[a collision-limit estimate on PBE0-D3(BJ)] gas-phase reaction [Lu(NEtMe)3]2 → 2 Lu(NEtMe)3 (remark: not checked against measurements): upper-bound log10 k(p→∞) at 200 °C, with k in s⁻¹ = -7.9, upper-bound log10 k(p→∞) at 300 °C, with k in s⁻¹ = -3.0, upper-bound log10 k(p→∞) at 400 °C, with k in s⁻¹ = 0.4
[a collision-limit estimate on r2SCAN-D4//PBE0-D3(BJ)] gas-phase reaction W(NtBu)2(OH)2 → W(NtBu)2(OH) + OH (remark: not checked against measurements): upper-bound log10 k(p→∞) at 200 °C, with k in s⁻¹ = -32.5, upper-bound log10 k(p→∞) at 300 °C, with k in s⁻¹ = -23.6, upper-bound log10 k(p→∞) at 400 °C, with k in s⁻¹ = -17.3
[a collision-limit estimate on CCSD(T)//PBE0-D3(BJ)] gas-phase reaction Ni(CO)3 → Ni(CO)2 + CO (remark: not checked against measurements): upper-bound log10 k(p→∞) at 200 °C, with k in s⁻¹ = 2.4, upper-bound log10 k(p→∞) at 300 °C, with k in s⁻¹ = 5.1, upper-bound log10 k(p→∞) at 400 °C, with k in s⁻¹ = 7.0
[a collision-limit estimate on r2SCAN-D4//PBE0-D3(BJ)] gas-phase reaction ZrCl3(NHiPr) → ZrCl3 + NHiPr (remark: not checked against measurements): upper-bound log10 k(p→∞) at 200 °C, with k in s⁻¹ = -23.0, upper-bound log10 k(p→∞) at 300 °C, with k in s⁻¹ = -15.6, upper-bound log10 k(p→∞) at 400 °C, with k in s⁻¹ = -10.3
[a collision-limit estimate on CCSD(T)//PBE0-D3(BJ)] gas-phase reaction HfEt(NMe2)3 → HfEt(NMe2)2 + NMe2 (remark: not checked against measurements): upper-bound log10 k(p→∞) at 200 °C, with k in s⁻¹ = -25.6, upper-bound log10 k(p→∞) at 300 °C, with k in s⁻¹ = -17.6, upper-bound log10 k(p→∞) at 400 °C, with k in s⁻¹ = -12.1
[a collision-limit estimate on ωB97M-V//PBE0-D3(BJ)] the gas-phase reaction Fe(hfac)2 → Fe(hfac) + hfac, hfac: hexafluoroacetylacetonato (remark: not checked against measurements; a ground state's spin is unsure): upper-bound log10 k(p→∞) at 200 °C, with k in s⁻¹ = -34.3, upper-bound log10 k(p→∞) at 300 °C, with k in s⁻¹ = -24.5, upper-bound log10 k(p→∞) at 400 °C, with k in s⁻¹ = -17.7
[a collision-limit estimate on ωB97M-V//PBE0-D3(BJ)] the gas-phase reaction [InFCl2]2 → 2 InFCl2 (remark: not checked against measurements): upper-bound log10 k(p→∞) at 200 °C, with k in s⁻¹ = -2.1, upper-bound log10 k(p→∞) at 300 °C, with k in s⁻¹ = 1.7, upper-bound log10 k(p→∞) at 400 °C, with k in s⁻¹ = 4.4
[a collision-limit estimate on CCSD(T)//PBE0-D3(BJ)] the gas-phase reaction Ti(NCO)(OMe)3 → Ti(OMe)3 + NCO (remark: not checked against measurements): upper-bound log10 k(p→∞) at 200 °C, with k in s⁻¹ = -27.0, upper-bound log10 k(p→∞) at 300 °C, with k in s⁻¹ = -18.6, upper-bound log10 k(p→∞) at 400 °C, with k in s⁻¹ = -12.8
[a collision-limit estimate on PBE0-D3(BJ)] gas-phase reaction GaH2Me → GaH2 + Me (remark: not checked against measurements): upper-bound log10 k(p→∞) at 200 °C, with k in s⁻¹ = -16.1, upper-bound log10 k(p→∞) at 300 °C, with k in s⁻¹ = -10.1, upper-bound log10 k(p→∞) at 400 °C, with k in s⁻¹ = -6.0
[a collision-limit estimate on r2SCAN-D4//PBE0-D3(BJ)] the gas-phase reaction Si(SiH3)Cl3 → SiCl3 + SiH3 (remark: not checked against measurements): upper-bound log10 k(p→∞) at 200 °C, with k in s⁻¹ = -14.2, upper-bound log10 k(p→∞) at 300 °C, with k in s⁻¹ = -8.5, upper-bound log10 k(p→∞) at 400 °C, with k in s⁻¹ = -4.5
[a collision-limit estimate on r2SCAN-D4//PBE0-D3(BJ)] gas-phase reaction Ti(nBu)(NMe2)3 → Ti(NMe2)3 + nBu (remark: not checked against measurements): upper-bound log10 k(p→∞) at 200 °C, with k in s⁻¹ = -6.9, upper-bound log10 k(p→∞) at 300 °C, with k in s⁻¹ = -2.1, upper-bound log10 k(p→∞) at 400 °C, with k in s⁻¹ = 1.2
[a collision-limit estimate on r2SCAN-D4//PBE0-D3(BJ)] gas-phase reaction SbHCl2 → SbCl2 + H (remark: not checked against measurements): upper-bound log10 k(p→∞) at 200 °C, with k in s⁻¹ = -11.2, upper-bound log10 k(p→∞) at 300 °C, with k in s⁻¹ = -6.4, upper-bound log10 k(p→∞) at 400 °C, with k in s⁻¹ = -3.0
[a collision-limit estimate on r2SCAN-D4//PBE0-D3(BJ)] gas-phase reaction Ga(guan)3 → Ga(guan)2 + guan, guan: N,N'-diisopropyl-2-dimethylamidoguanidinato (remark: not checked against measurements): upper-bound log10 k(p→∞) at 200 °C, with k in s⁻¹ = -9.8, upper-bound log10 k(p→∞) at 300 °C, with k in s⁻¹ = -4.2, upper-bound log10 k(p→∞) at 400 °C, with k in s⁻¹ = -0.2
[a collision-limit estimate on r2SCAN-D4//PBE0-D3(BJ)] gas-phase reaction RhCp(CO)(PH3) → RhCp(CO) + PH3 (remark: not checked against measurements; the program warned about an electronic state; a ground state's spin is unsure): upper-bound log10 k(p→∞) at 200 °C, with k in s⁻¹ = -4.8, upper-bound log10 k(p→∞) at 300 °C, with k in s⁻¹ = -0.8, upper-bound log10 k(p→∞) at 400 °C, with k in s⁻¹ = 1.9
[a collision-limit estimate on r2SCAN-D4//PBE0-D3(BJ)] the gas-phase reaction TeH(iPr) → TeH + iPr (remark: not checked against measurements; spin-orbit coupling is treated only roughly): upper-bound log10 k(p→∞) at 200 °C, with k in s⁻¹ = -2.1, upper-bound log10 k(p→∞) at 300 °C, with k in s⁻¹ = 1.4, upper-bound log10 k(p→∞) at 400 °C, with k in s⁻¹ = 3.8
[a collision-limit estimate on CCSD(T)//PBE0-D3(BJ)] gas-phase reaction NiCl2(tmeda) → NiCl(tmeda) + Cl, tmeda: tetramethylethylenediamine (remark: not checked against measurements): upper-bound log10 k(p→∞) at 200 °C, with k in s⁻¹ = -20.5, upper-bound log10 k(p→∞) at 300 °C, with k in s⁻¹ = -14.0, upper-bound log10 k(p→∞) at 400 °C, with k in s⁻¹ = -9.4
[a collision-limit estimate on ωB97M(2)//PBE0-D3(BJ)] the gas-phase reaction ZnH(NEtMe) → Zn(NEtMe) + H (remark: not checked against measurements): upper-bound log10 k(p→∞) at 200 °C, with k in s⁻¹ = -21.3, upper-bound log10 k(p→∞) at 300 °C, with k in s⁻¹ = -14.6, upper-bound log10 k(p→∞) at 400 °C, with k in s⁻¹ = -9.9
[a collision-limit estimate on PBE0-D3(BJ)] the gas-phase reaction Fe(dmae)2 → Fe(dmae) + dmae, dmae: 2-dimethylaminoethoxo (remark: not checked against measurements; the functionals disagree widely; a ground state's spin is unsure): upper-bound log10 k(p→∞) at 200 °C, with k in s⁻¹ = -26.3, upper-bound log10 k(p→∞) at 300 °C, with k in s⁻¹ = -18.0, upper-bound log10 k(p→∞) at 400 °C, with k in s⁻¹ = -12.2
[a collision-limit estimate on ωB97M(2)//PBE0-D3(BJ)] gas-phase reaction Ba(allyl)2 → Ba(allyl) + allyl (remark: not checked against measurements): upper-bound log10 k(p→∞) at 200 °C, with k in s⁻¹ = -7.2, upper-bound log10 k(p→∞) at 300 °C, with k in s⁻¹ = -2.6, upper-bound log10 k(p→∞) at 400 °C, with k in s⁻¹ = 0.5
[a collision-limit estimate on r2SCAN-D4//PBE0-D3(BJ)] gas-phase reaction [YBr3]2 → 2 YBr3 (remark: not checked against measurements): upper-bound log10 k(p→∞) at 200 °C, with k in s⁻¹ = -3.2, upper-bound log10 k(p→∞) at 300 °C, with k in s⁻¹ = 0.7, upper-bound log10 k(p→∞) at 400 °C, with k in s⁻¹ = 3.4
[a collision-limit estimate on r2SCAN-D4//PBE0-D3(BJ)] gas-phase reaction AsMe3 → AsMe2 + Me (remark: not checked against measurements): upper-bound log10 k(p→∞) at 200 °C, with k in s⁻¹ = -8.8, upper-bound log10 k(p→∞) at 300 °C, with k in s⁻¹ = -4.0, upper-bound log10 k(p→∞) at 400 °C, with k in s⁻¹ = -0.6
[a collision-limit estimate on PBE0-D3(BJ)] gas-phase reaction VCl3(NEt2) → VCl3 + NEt2 (remark: not checked against measurements): upper-bound log10 k(p→∞) at 200 °C, with k in s⁻¹ = -8.7, upper-bound log10 k(p→∞) at 300 °C, with k in s⁻¹ = -3.8, upper-bound log10 k(p→∞) at 400 °C, with k in s⁻¹ = -0.4
[a collision-limit estimate on ωB97M(2)//PBE0-D3(BJ)] gas-phase reaction Mn(mmp)2 → Mn(mmp) + mmp, mmp: 1-methoxy-2-methyl-2-propoxo (remark: not checked against measurements): upper-bound log10 k(p→∞) at 200 °C, with k in s⁻¹ = -25.7, upper-bound log10 k(p→∞) at 300 °C, with k in s⁻¹ = -17.5, upper-bound log10 k(p→∞) at 400 °C, with k in s⁻¹ = -11.8
[a collision-limit estimate on PBE0-D3(BJ)] the gas-phase reaction InF3(OH2) → InF3 + H2O (remark: not checked against measurements): upper-bound log10 k(p→∞) at 200 °C, with k in s⁻¹ = 6.2, upper-bound log10 k(p→∞) at 300 °C, with k in s⁻¹ = 8.0, upper-bound log10 k(p→∞) at 400 °C, with k in s⁻¹ = 9.2